GGA-PBEsol run on hexagonal intermetallic InSn (P6₃/mmc, No. 194), -0.5% biaxial strain parallel to (11-20) finished: unit cell dimension a = 4.390 angstrom, unit-cell edge length c = 6.689 angstrom, D_calc = 6.904 g cm⁻³, mean nearest-neighbor separation = 3.043 angstrom, shortest Sn–X distance (X in the first shell) = 3.043 angstrom, d_max from Sn to its first coordination shell = 3.044 angstrom